Calculated properties

compound & system & theory & remark & log10 of the uptake rate on Mo(110) over that on dried SiO2 (250 °C) \\
\hline
bare Mo(110) versus dried amorphous SiO2, with strained, exposed Si and 1.4 free OH per nm² & initial uptake of MoO2Cl2 after the inhibitor aniline (100 Pa; a layer with a one-molecule gap in each cell wherever it stays), precursor at 10 Pa & transition-state theory on optB88-vdW//r2SCAN+rVV10 (no better than guessing on published processes) & r2SCAN+rVV10 missed its lab check on sticking probabilities; first steps on ideal surfaces, not a film's selectivity; one patch of a glass that a learned potential made; the slab has a lower form; this approach missed its lab check on selectivity; uptake on Mo(110) may be too high; uptake on dried SiO2 is rough & 0.5 \\